According to transition-state theory on r2SCAN+rVV10, the etch step CHF3(g) → CHF2 (on 1 Si) + F (on 1 Si) (CHF3 breaking its C-F bond) on bare Si(100) with tilted surface dimers in a p(2×2) arrangement (1.18 nm² cell) (remark: not checked against measurements) has a log10 of the rate of crossing the barrier in s⁻¹ (from the gas at 1 Torr, per free site, 25 °C) of -2.4, a log10 of the rate of crossing the barrier in s⁻¹ (from the gas at 1 Torr, per free site, 250 °C) of -0.6, a log10 of the rate of crossing the barrier in s⁻¹ (from the gas at 1 Torr, per free site, 600 °C) of 0.6, a log10 of the rate constant of crossing the barrier in s⁻¹ (from the adsorbed state, 25 °C) of 4.0, a log10 of the rate constant of crossing the barrier in s⁻¹ (from the adsorbed state, 250 °C) of 7.3 and a log10 of the rate constant of crossing the barrier in s⁻¹ (from the adsorbed state, 600 °C) of 9.0.